formula	space group	system	functional	remark	result
In4NPAs2	Pm	-	hybrid DFT (HSE06)	-	computed HOMO-LUMO energy gap ΔEHL 0.078 eV
Hf₅ZnSb₃	P6₃/mcm, hexagonal	In_{Sb}, dopant: In, 8.33%	DFT (r2SCAN)	-	mean density of states in a window of roughly ±0.4 eV centred on EF 0.448 states/eV per atom
Nb₃V₈Ru	R3m, rhombohedral	-	PET-MAD-S 1.6 (machine-learned potential)	-	C44 53.84 GPa; polycrystalline Poisson's ratio ν (Hill average) 0.351
ordered YSc₁.₅In₀.₅N₃	Pmm2, orthorhombic	neutral v_{Sc} (site 3 of 3), 24-atom cell, chemical potentials of the pure elements	DFT (LDA)	doubtful: it includes the strain energy of another functional's geometry	defect formation energy 9.17 eV